Relaxed structures from a DFT study of Rh on Si's site at the perfect 60° dislocation in Si (Fd-3m)

They can include metastable forms and reference structures, such as a clean host or a free molecule. Learned potentials proposed many of the starting structures, and made any amorphous part.

The defect in the dipole's cell (RhSi575, charge +1, net moment 0.4 μB), relaxed in r2SCAN:
576
Lattice="18.2425 -18.9558 -1.0481 21.6862 18.9558 0.6063 0 0 15.3992" pbc="T T T"
Si 23.831 -0.392 -0.153
Si 17.633 -2.755 -0.059
Si 25.966 0.461 -0.144
Si 19.808 -16.201 0.004
Si 15.47 -15.434 0.05
Si 22.097 -15.402 0.017
Si 20.051 -6.718 0.049
Si 15.481 -3.592 0.004
Si 22.112 -3.553 -0.026
Si 24.322 -2.73 -0.002
Si 15.629 -13.081 0.123
Si 22.267 -13.033 0.067
Si 17.836 -12.25 0.079
Si 24.543 -12.27 0.11
Si 17.888 -9.889 0.1
Si 24.592 -9.874 0.109
Si 20.1 -9.083 0.078
Si 13.501 -6.827 0.137
Si 26.845 -6.646 0.128
Si 15.644 -5.945 0.08
Si 22.264 -5.92 0.052
Si 11.301 -3.17 0.137
Si 13.54 -9.145 0.163
Si 26.849 -9.074 0.171
Si 29.098 -5.76 0.193
Si 29.101 -3.306 0.151
Si 11.341 -9.876 0.327
Si 10.895 -0.923 0.327
Si 31.538 -2.638 0.35
Si 9.13 -6.135 0.469
Si 38.789 -0.425 0.511
Si 32.211 -0.327 0.457
Si 34.488 0.394 0.517
Si 6.914 -6.773 0.59
Si 9.147 -3.851 0.583
Si 4.993 -2.744 0.75
Si 34.939 2.73 0.707
Si 30.773 3.845 0.836
Si 33.026 6.775 0.855
Si 5.433 -0.409 0.963
Si 7.708 0.313 1.034
Si 1.139 0.41 0.969
Si 30.818 6.133 0.98
Si 8.396 2.622 1.13
Si 28.595 9.88 1.117
Si 29.017 1.035 1.224
Si 10.843 3.291 1.342
Si 10.841 5.744 1.298
Si 26.445 6.827 1.322
Si 13.088 9.058 1.319
Si 26.401 9.143 1.302
Si 24.306 13.063 1.344
Si 17.683 5.912 1.44
Si 24.307 5.941 1.393
Si 13.096 6.633 1.364
Si 19.895 6.708 1.438
Si 19.84 9.072 1.403
Si 15.346 9.858 1.378
Si 22.051 9.876 1.376
Si 22.098 12.236 1.393
Si 15.392 12.252 1.375
Si 17.666 13.018 1.413
Si 24.462 15.416 1.416
Si 15.632 2.728 1.503
Si 28.595 3.315 1.456
Si 17.844 3.547 1.529
Si 17.831 15.387 1.462
Si 20.117 16.187 1.472
Si 22.385 2.767 1.586
Si 24.557 3.6 1.557
Si 13.98 -0.452 1.675
Si 20.56 -0.4 1.746
Si 16.12 0.391 1.671
Si 27.207 -0.269 1.795
Si 22.742 0.421 1.767
Si 18.738 -15.4 1.94
Si 18.764 -3.559 1.883
Si 14.379 -2.802 1.922
Si 20.952 -2.749 1.877
Si 16.496 -16.236 1.964
Si 18.921 -13.038 1.995
Si 21.162 -12.236 1.992
Si 21.219 -9.866 2.003
Si 16.794 -9.094 2.029
Si 23.458 -9.075 2.024
Si 16.741 -6.739 2.007
Si 23.426 -6.692 1.988
Si 18.927 -5.921 1.966
Si 25.661 -5.873 2.03
Si 12.365 -3.901 2.042
Si 25.558 -3.482 1.953
Si 27.802 -2.591 2.011
Si 14.57 -12.258 2.054
Si 14.609 -9.922 2.085
Si 27.974 -9.922 2.114
Si 30.23 -6.622 2.142
Si 12.436 -6.183 2.113
Si 32.52 -5.884 2.247
Si 10.234 -9.156 2.285
Si 32.638 -3.497 2.283
Si 34.983 -2.762 2.346
Si 31.15 0.716 2.27
Si 10.231 -6.857 2.355
Si 35.486 -0.429 2.44
Si 5.866 -5.962 2.542
Si 8.128 -2.947 2.542
Si 37.756 0.38 2.452
Si 5.942 -3.636 2.645
Si 33.952 3.624 2.643
Si 31.76 2.933 2.684
Si 10.848 -0.892 2.773
Si 34.049 5.951 2.756
Si 2.187 -0.398 2.894
Si 4.474 0.406 2.931
Si 29.697 6.849 2.928
Si 8.569 -0.665 2.955
Si 4.946 2.744 2.99
Si 29.695 9.149 3.01
Si 7.295 3.466 3.057
Si 7.417 5.857 3.092
Si 27.586 5.899 3.135
Si 9.708 6.598 3.199
Si 11.963 9.9 3.225
Si 25.315 9.926 3.222
Si 12.153 2.627 3.324
Si 14.289 5.877 3.311
Si 23.202 6.723 3.321
Si 16.484 9.07 3.313
Si 23.141 9.077 3.295
Si 18.723 9.857 3.328
Si 18.775 12.226 3.336
Si 25.349 12.255 3.258
Si 21.015 13.027 3.328
Si 14.403 3.495 3.39
Si 21.017 5.916 3.369
Si 16.525 6.69 3.351
Si 21.191 15.388 3.387
Si 23.435 16.218 3.367
Si 12.693 0.308 3.503
Si 19.012 2.75 3.474
Si 25.859 2.936 3.46
Si 21.2 3.558 3.464
Si 17.229 -0.421 3.637
Si 19.395 0.402 3.637
Rh 28.023 3.702 3.64
Si 23.977 -0.338 3.711
Si 26.165 0.562 3.727
Si 15.488 -3.602 3.848
Si 22.13 -3.528 3.821
Si 17.637 -2.765 3.796
Si 24.354 -2.706 3.849
Si 19.808 -16.197 3.853
Si 15.431 -15.431 3.896
Si 22.093 -15.395 3.866
Si 22.266 -13.029 3.915
Si 17.832 -12.251 3.927
Si 17.887 -9.887 3.948
Si 20.102 -9.078 3.926
Si 20.058 -6.708 3.895
Si 15.637 -5.959 3.935
Si 22.275 -5.905 3.899
Si 11.221 -2.994 3.85
Si 15.619 -13.077 3.961
Si 24.541 -12.267 3.957
Si 24.591 -9.874 3.956
Si 13.528 -9.191 4.04
Si 26.848 -9.076 4.018
Si 13.506 -6.878 4.04
Si 26.84 -6.651 3.975
Si 29.09 -5.765 4.038
Si 29.082 -3.315 3.991
Si 11.318 -9.919 4.178
Si 31.501 -2.645 4.19
Si 32.037 -0.306 4.209
Si 9.136 -6.096 4.307
Si 34.381 0.411 4.326
Si 6.922 -6.761 4.436
Si 9.137 -3.798 4.408
Si 38.799 -0.431 4.362
Si 30.548 3.775 4.524
Si 5.018 -2.746 4.616
Si 34.878 2.741 4.551
Si 32.979 6.724 4.71
Si 1.127 0.416 4.811
Si 30.759 6.062 4.817
Si 5.534 -0.421 4.854
Si 7.878 0.292 4.972
Si 8.431 2.628 4.991
Si 28.601 9.886 4.962
Si 26.463 6.773 5.054
Si 26.416 9.106 5.097
Si 10.858 3.299 5.201
Si 10.848 5.749 5.152
Si 24.312 5.931 5.24
Si 13.1 6.636 5.215
Si 13.089 9.06 5.17
Si 15.346 9.858 5.229
Si 22.053 9.875 5.225
Si 22.101 12.237 5.245
Si 15.393 12.251 5.227
Si 24.311 13.061 5.204
Si 15.621 2.726 5.349
Si 24.519 3.582 5.312
Si 17.679 5.908 5.29
Si 19.893 6.705 5.288
Si 19.84 9.07 5.254
Si 17.666 13.014 5.263
Si 17.834 15.381 5.311
Si 24.477 15.417 5.279
Si 20.116 16.183 5.319
Si 22.353 2.757 5.387
Si 17.84 3.54 5.375
Si 13.848 -0.5 5.497
Si 16.016 0.378 5.503
Si 20.565 -0.408 5.57
Si 22.733 0.414 5.571
Si 28.701 2.722 5.624
Si 18.766 -3.568 5.733
Si 20.951 -2.756 5.724
Si 27.246 -0.341 5.728
Si 16.482 -16.233 5.8
Si 18.73 -15.404 5.786
Si 18.916 -13.043 5.844
Si 21.157 -12.242 5.842
Si 23.416 -6.706 5.838
Si 18.931 -5.928 5.815
Si 12.29 -3.738 5.805
Si 25.541 -3.515 5.807
Si 14.379 -2.809 5.758
Si 14.571 -12.28 5.906
Si 14.616 -9.953 5.942
Si 21.213 -9.873 5.852
Si 16.792 -9.098 5.878
Si 23.452 -9.086 5.872
Si 16.745 -6.742 5.855
Si 12.384 -6.064 5.928
Si 25.65 -5.896 5.881
Si 27.787 -2.658 5.875
Si 27.974 -9.917 5.963
Si 30.228 -6.614 5.991
Si 10.233 -9.151 6.129
Si 32.518 -5.871 6.092
Si 32.638 -3.48 6.124
Si 10.218 -6.847 6.194
Si 34.984 -2.756 6.186
Si 35.451 -0.418 6.244
Si 31.384 0.631 6.243
Si 37.739 0.383 6.279
Si 5.885 -5.96 6.395
Si 8.19 -2.948 6.415
Si 5.986 -3.629 6.508
Si 31.593 2.962 6.5
Si 33.842 3.637 6.468
Si 29.13 0.687 6.628
Si 34.043 5.951 6.607
Si 2.165 -0.394 6.724
Si 4.434 0.418 6.741
Si 4.945 2.749 6.831
Si 29.701 6.83 6.786
Si 8.77 -0.723 6.912
Si 7.295 3.481 6.898
Si 7.416 5.867 6.937
Si 29.696 9.133 6.855
Si 27.502 6.146 7.026
Si 9.708 6.605 7.047
Si 23.15 9.079 7.141
Si 11.963 9.906 7.075
Si 25.343 9.88 7.055
Si 25.372 12.226 7.098
Si 12.156 2.596 7.182
Si 14.399 3.485 7.242
Si 27.542 3.87 7.246
Si 14.286 5.87 7.162
Si 21.025 5.913 7.216
Si 16.521 6.686 7.2
Si 23.211 6.727 7.165
Si 16.482 9.066 7.162
Si 18.72 9.855 7.177
Si 18.771 12.224 7.186
Si 21.01 13.025 7.177
Si 21.183 15.386 7.234
Si 23.42 16.223 7.208
Si 19.018 2.75 7.317
Si 25.534 2.766 7.287
Si 21.211 3.554 7.303
Si 12.757 0.282 7.425
Si 17.227 -0.416 7.451
Si 23.823 -0.412 7.545
Si 19.407 0.401 7.464
Si 17.631 -2.759 7.638
Si 25.964 0.424 7.558
Si 19.808 -16.201 7.699
Si 15.409 -15.431 7.725
Si 22.097 -15.402 7.715
Si 20.046 -6.725 7.747
Si 15.478 -3.596 7.701
Si 22.105 -3.564 7.672
Si 24.315 -2.749 7.698
Si 15.615 -13.083 7.816
Si 22.268 -13.034 7.765
Si 17.826 -12.255 7.775
Si 24.543 -12.271 7.809
Si 17.881 -9.894 7.797
Si 24.591 -9.876 7.808
Si 20.094 -9.089 7.776
Si 13.496 -6.833 7.835
Si 26.842 -6.651 7.828
Si 15.64 -5.95 7.778
Si 22.258 -5.93 7.75
Si 11.3 -3.174 7.836
Si 13.532 -9.153 7.862
Si 26.849 -9.077 7.87
Si 29.096 -5.762 7.896
Si 29.093 -3.308 7.855
Si 11.331 -9.885 8.029
Si 10.894 -0.926 8.026
Si 31.538 -2.635 8.052
Si 9.128 -6.142 8.169
Si 38.786 -0.425 8.206
Si 32.248 -0.33 8.166
Si 34.504 0.398 8.219
Si 6.914 -6.789 8.291
Si 9.146 -3.857 8.283
Si 4.994 -2.746 8.448
Si 34.848 2.748 8.365
Si 30.752 3.828 8.566
Si 33.007 6.765 8.561
Si 5.434 -0.409 8.662
Si 7.709 0.313 8.733
Si 1.137 0.41 8.666
Si 30.793 6.115 8.682
Si 8.399 2.622 8.83
Si 28.597 9.86 8.819
Si 29.05 0.861 9.01
Si 10.845 3.292 9.043
Si 10.842 5.745 8.998
Si 26.441 6.804 9.01
Si 13.088 9.06 9.019
Si 26.4 9.124 8.991
Si 24.309 13.056 9.031
Si 28.635 3.122 9.128
Si 17.683 5.912 9.136
Si 24.297 5.929 9.096
Si 13.097 6.634 9.063
Si 19.896 6.707 9.132
Si 19.841 9.071 9.099
Si 15.345 9.86 9.077
Si 22.053 9.875 9.07
Si 22.1 12.235 9.089
Si 15.391 12.256 9.074
Si 17.665 13.02 9.111
Si 24.463 15.411 9.108
Si 15.633 2.728 9.199
Si 17.846 3.546 9.22
Si 24.456 3.576 9.206
Si 17.83 15.389 9.159
Si 20.116 16.186 9.17
Si 22.307 2.743 9.262
Si 13.98 -0.453 9.373
Si 20.54 -0.414 9.44
Si 16.121 0.39 9.367
Si 27.157 -0.319 9.529
Si 22.718 0.401 9.459
Si 16.473 -16.233 9.634
Si 18.723 -15.401 9.624
Si 18.756 -3.568 9.581
Si 14.379 -2.804 9.62
Si 20.943 -2.763 9.575
Si 18.916 -13.041 9.69
Si 21.158 -12.241 9.689
Si 21.213 -9.873 9.701
Si 16.791 -9.098 9.727
Si 23.453 -9.085 9.722
Si 16.736 -6.744 9.705
Si 23.416 -6.706 9.688
Si 18.922 -5.929 9.664
Si 25.651 -5.893 9.73
Si 12.364 -3.904 9.741
Si 25.538 -3.51 9.656
Si 27.779 -2.627 9.722
Si 14.565 -12.261 9.753
Si 14.606 -9.924 9.784
Si 27.974 -9.922 9.814
Si 30.23 -6.622 9.844
Si 12.435 -6.186 9.812
Si 32.52 -5.881 9.947
Si 10.234 -9.161 9.991
Si 32.639 -3.494 9.985
Si 34.986 -2.76 10.044
Si 31.202 0.691 10.008
Si 10.23 -6.861 10.056
Si 35.497 -0.428 10.142
Si 5.867 -5.964 10.238
Si 8.129 -2.947 10.241
Si 37.761 0.379 10.151
Si 5.943 -3.637 10.342
Si 31.74 2.937 10.433
Si 33.939 3.617 10.352
Si 10.849 -0.891 10.472
Si 34.045 5.946 10.458
Si 2.186 -0.4 10.59
Si 4.473 0.406 10.629
Si 8.57 -0.665 10.654
Si 4.946 2.744 10.688
Si 29.711 6.828 10.657
Si 29.695 9.13 10.72
Si 7.295 3.466 10.756
Si 7.417 5.857 10.791
Si 27.545 6.049 10.927
Si 9.708 6.598 10.899
Si 11.963 9.901 10.926
Si 25.31 9.933 10.909
Si 25.347 12.259 10.948
Si 12.157 2.627 11.024
Si 14.29 5.877 11.009
Si 16.526 6.689 11.049
Si 23.193 6.725 11.019
Si 16.486 9.07 11.011
Si 23.138 9.081 10.991
Si 18.725 9.857 11.025
Si 18.775 12.226 11.033
Si 21.016 13.027 11.025
Si 14.408 3.495 11.091
Si 27.635 3.729 11.127
Si 21.009 5.915 11.067
Si 21.191 15.388 11.084
Si 23.436 16.215 11.061
Si 12.695 0.309 11.202
Si 18.997 2.748 11.175
Si 25.553 2.791 11.154
Si 21.18 3.557 11.167
Si 17.225 -0.421 11.336
Si 19.39 0.4 11.336
Si 23.916 -0.393 11.415
Si 26.079 0.484 11.444
Si 19.799 -16.198 11.542
Si 15.488 -3.599 11.547
Si 22.109 -3.555 11.522
Si 11.223 -2.992 11.549
Si 17.638 -2.765 11.496
Si 15.453 -15.433 11.585
Si 22.087 -15.396 11.56
Si 22.264 -13.03 11.613
Si 17.833 -12.253 11.624
Si 17.885 -9.891 11.646
Si 20.098 -9.086 11.625
Si 20.049 -6.72 11.595
Si 15.642 -5.954 11.635
Si 22.263 -5.923 11.599
Si 24.325 -2.741 11.551
Si 15.623 -13.078 11.658
Si 24.54 -12.268 11.656
Si 24.589 -9.875 11.656
Si 13.542 -9.18 11.742
Si 26.847 -9.078 11.719
Si 13.512 -6.869 11.741
Si 26.839 -6.653 11.677
Si 29.09 -5.766 11.742
Si 29.08 -3.317 11.699
Si 11.336 -9.902 11.884
Si 31.505 -2.647 11.896
Si 32.065 -0.314 11.947
Si 9.138 -6.091 12.007
Si 34.403 0.405 12.037
Si 6.925 -6.754 12.134
Si 9.139 -3.794 12.108
Si 38.801 -0.43 12.062
Si 34.913 2.732 12.242
Si 5.017 -2.745 12.313
Si 30.793 3.789 12.44
Si 33.01 6.746 12.42
Si 1.128 0.414 12.51
Si 30.796 6.086 12.546
Si 5.533 -0.419 12.551
Si 7.878 0.293 12.67
Si 8.431 2.628 12.69
Si 28.6 9.894 12.667
Si 26.419 6.868 12.808
Si 26.393 9.175 12.815
Si 10.86 3.3 12.901
Si 10.848 5.749 12.852
Si 24.295 5.945 12.942
Si 13.101 6.635 12.915
Si 13.091 9.06 12.87
Si 15.348 9.858 12.928
Si 22.051 9.876 12.925
Si 22.099 12.238 12.943
Si 15.395 12.25 12.925
Si 24.31 13.062 12.899
Si 17.678 5.908 12.99
Si 19.891 6.705 12.99
Si 19.839 9.071 12.954
Si 17.668 13.015 12.961
Si 17.836 15.381 13.009
Si 24.476 15.418 12.976
Si 20.118 16.184 13.018
Si 15.625 2.728 13.054
Si 22.306 2.755 13.109
Si 28.719 3.014 13.074
Si 17.845 3.541 13.085
Si 24.452 3.591 13.061
Si 13.85 -0.497 13.198
Si 16.019 0.38 13.206
Si 20.552 -0.412 13.275
Si 22.715 0.412 13.281
Si 18.763 -3.568 13.435
Si 20.947 -2.759 13.426
Si 27.251 -0.305 13.434
Si 16.496 -16.234 13.498
Si 18.739 -15.404 13.483
Si 18.918 -13.042 13.543
Si 21.159 -12.241 13.542
Si 23.418 -6.702 13.539
Si 18.932 -5.928 13.516
Si 12.293 -3.732 13.505
Si 25.546 -3.502 13.508
Si 14.382 -2.805 13.459
Si 14.592 -12.272 13.607
Si 14.628 -9.946 13.644
Si 21.214 -9.871 13.553
Si 16.8 -9.093 13.579
Si 23.454 -9.084 13.573
Si 16.747 -6.738 13.557
Si 12.389 -6.057 13.629
Si 25.654 -5.887 13.582
Si 27.794 -2.629 13.578
Si 27.974 -9.917 13.664
Si 30.23 -6.617 13.692
Si 10.24 -9.138 13.83
Si 32.52 -5.877 13.792
Si 32.641 -3.487 13.826
Si 10.223 -6.837 13.895
Si 34.986 -2.76 13.887
Si 31.351 0.663 13.946
Si 35.46 -0.422 13.955
Si 37.746 0.382 13.984
Si 5.882 -5.952 14.093
Si 8.19 -2.945 14.115
Si 5.986 -3.623 14.206
Si 29.077 0.93 14.168
Si 33.998 3.628 14.212
Si 31.813 2.945 14.299
Si 34.074 5.953 14.312
Si 2.165 -0.394 14.424
Si 4.434 0.417 14.44
Si 4.939 2.75 14.528
Si 29.706 6.854 14.497
Si 8.771 -0.72 14.611
Si 7.292 3.481 14.596
Si 7.415 5.867 14.636
Si 29.702 9.153 14.559
Si 27.493 6.2 14.736
Si 9.707 6.605 14.747
Si 23.144 9.085 14.844
Si 11.964 9.904 14.775
Si 25.328 9.912 14.777
Si 25.364 12.249 14.808
Si 12.156 2.597 14.883
Si 14.4 3.485 14.944
Si 27.579 3.926 14.876
Si 14.286 5.87 14.863
Si 21.02 5.916 14.92
Si 16.522 6.686 14.901
Si 23.202 6.732 14.872
Si 16.483 9.066 14.862
Si 18.721 9.856 14.877
Si 18.772 12.224 14.886
Si 21.011 13.025 14.877
Si 21.183 15.386 14.934
Si 23.421 16.222 14.909
Si 19.026 2.753 15.036
Si 25.573 2.813 14.991
Si 21.22 3.559 15.039
Si 12.758 0.284 15.126
Si 17.23 -0.412 15.156
Si 19.409 0.404 15.173
